Simulation summary

- clean, dimerized Si0.5Ge0.5(100) with p(2x2) dimer buckling, surface Ge atom (bonded to Si and 2 Ge, and to O of the adsorbate; 0.6 Å below the adsorbate-free surface's top heavy atom) beside intact adsorbed O3, coverage 0.82 per nm²: r2SCAN ΔSCF on r2SCAN+rVV10 geometries (remark: one random arrangement of the alloy; a 3p hole stands in for the 3d one; at best metastable, as a reacted form is lower) EB(Ge 3d5/2) (adsorbate-free surface E_vac = 0, calibrated to one experimental line) 34.38 eV, ΔBE(Ge 3d5/2) vs. the substrate peak 0.46 eV, Ge 3d5/2 BE shift from the substrate line (initial-state part only) 0.31 eV, final-state contribution to the Ge 3d5/2 core-level shift relative to the substrate peak 0.15 eV
- α-cristobalite SiO2(101) with 4.9 single silanols per nm², reaction O-SiH2I* + OH → O-SiHI* + H2O (hydrogen abstraction by a radical; following O-H* + SiH2I2 → O-SiH2I* + HI; the grafted Si is bonded to one O of the surface), 1.63 nm² cell: transition-state theory on r2SCAN+rVV10 (remark: not checked against measurements; a lower path may exist; depends by tenths of an eV on whether the radical is hydrogen-bonded; depends on whether the radical takes a hydrogen bond; the saddle may be that of another motion) log10 of the first-order rate constant in s⁻¹ for barrier crossing from the adsorbed state at 100 °C 10.4, log10 of the first-order rate constant in s⁻¹ for barrier crossing from the adsorbed state at 200 °C 11.0, log10 of the first-order rate constant in s⁻¹ for barrier crossing from the adsorbed state at 300 °C 11.4, log10 of the first-order rate constant in s⁻¹ for barrier crossing from the adsorbed state at 400 °C 11.7
- clean monoclinic HfO2(001) surface, N atom (bonded to N) of intact adsorbed N2, coverage 0.95 per nm²: r2SCAN+rVV10 (remark: the surface is metastable, as it has a lower form) bonded N–N distance 1.09 angstrom, vertical offset Δz from the highest non-H atom of the pre-adsorption surface 2.3 angstrom
- In-Ga-Zn oxide (amorphous, 4:1:1 metal atomic ratio), In atom (bonded to 5 O; 3.44 Å from the defect) at interstitial H (charge +1; as a hydroxyl; nearest metals Zn at 2.3 Å, Ga at 2.5 Å, In at 2.6 Å, In at 3.4 Å and In at 3.4 Å): HSE06 on r2SCAN geometries (remark: such values missed their lab check, which had only other elements; a learned potential made the glass; includes a lasting rearrangement of the glass) ¹¹⁵In NQCC (C_Q) 261 MHz
- homogeneous gas-phase protolytic reaction between VOCl3 and HI producing VOCl2I and HCl: transition-state theory with Eckart tunneling on ωB97M-V//ωB97X-D3(BJ) (remark: this method missed its lab check on rates) log₁₀ of the second-order rate constant (cm³ molecule⁻¹ s⁻¹) in the infinite-pressure limit at 100 °C -23.8, log₁₀ of the second-order rate constant (cm³ molecule⁻¹ s⁻¹) in the infinite-pressure limit at 200 °C -21.5, log₁₀ of the second-order rate constant (cm³ molecule⁻¹ s⁻¹) in the infinite-pressure limit at 300 °C -20.0, log₁₀ of the second-order rate constant (cm³ molecule⁻¹ s⁻¹) in the infinite-pressure limit at 400 °C -18.8
- In-Ga-Zn oxide (amorphous, 2:1:3 metal atomic ratio), O atom (bonded to 1 In and 3 Zn; 3.22 Å from the defect) at an O vacancy (charge 0; the missing O was bonded to 2 In, 1 Ga and 1 Zn; nearest metals In at 1.7 Å, Zn at 1.9 Å, Ga at 2.1 Å, In at 2.7 Å and Zn at 3.7 Å): r2SCAN (remark: not checked against measurements; a learned potential made the glass; with the core hole its sign may differ) ΔEB(O 1s, initial state) with respect to the pristine-film O average -0.13 eV, initial-state O 1s core-level binding energy shift relative to the same atom in the defect-free structure -0.21 eV
- reaction Al(CH3CH(CH2)CH3)(iPr-amd)* → Al(CH3CH(CH2)CH3)* + iPr-amd* on Al-terminated NiAl(100), iPr-amd: N,N'-diisopropylacetamidinate: r2SCAN+rVV10//rev-vdW-DF2 (remark: the same calculation in rev-vdW-DF2 missed its lab check; DFT didn't follow the whole path) forward activation barrier from the adsorbed reactant 1.09 eV
- Ga dangling bond back-bonded to three N atoms near the HfO2/GaN(0001) interface, 0.7 Å into the GaN from interface 1, the Ga face, (0001), of GaN against HfO2, total charge 0, reaction: Ga• + HF → Ga-F + H: r2SCAN+rVV10 (remark: one path at one site in one model; the released atom ends up bonded, not free; not checked against measurements) energy of the reaction-path starting point relative to the neutral dangling bond and HF at infinite separation -0.50 eV, transition-state energy relative to the isolated neutral dangling bond and gas-phase HF 0.25 eV
- rutile (titanium dioxide), Ir-for-Ti substitution, charge +2, spin 3/2, about D2h symmetry, nucleus: Ti with 6 O at 1.93 to 2.06 Å, 3.63 Å from the atom with the most spin, mean of 4 alike: HSE06 (remark: hardly checked against measurements for such a metal) isotropic part of the ⁴⁷Ti hyperfine tensor -0.60 MHz, axial component of the ⁴⁷Ti hyperfine tensor, (A∥ − a_iso)/2 -0.15 MHz
- In-Ga-Zn oxide (amorphous, 2:1:2 metal atomic ratio), O atom (bonded to 2 In and 1 Zn; to 2 In, 1 Ga and 1 Zn without the defect; 3.31 Å from the defect) at an O vacancy (charge 0; the missing O was bonded to 2 In, 1 Ga and 1 Zn; nearest metals Zn at 1.5 Å, Ga at 1.6 Å, In at 2.7 Å, In at 2.7 Å and Zn at 3.2 Å): LAK on r2SCAN geometries (remark: such values missed their lab check; a learned potential made the glass) ¹⁷O QCC (C_Q) -3.35 MHz
- bare AlN(10-10), ordered monolayer of the phosphonic acid C12H27O3P (R-PO(OH)2 → RPO3H* + H*, R = dodecyl, H* on a surface anion), 3.24 molecules per nm², 1 per cell: rev-vdW-DF2 (remark: not checked against measurements; protons moved, so the layer isn't quite the equation's product) ΔE_rxn per molecule (vs uncoated surface + gas, negative if favourable) -7.40 eV, ΔE_rxn per unit area (vs uncoated surface + gas, negative if exothermic) -24.0 eV/nm²
- zinc-blende GaSb (F-43m), interstitial Co: r2SCAN+rVV10 cobalt Bader net charge at a total defect charge of +1 0.35 e, cobalt Bader net charge at a total defect charge of 0 0.03 e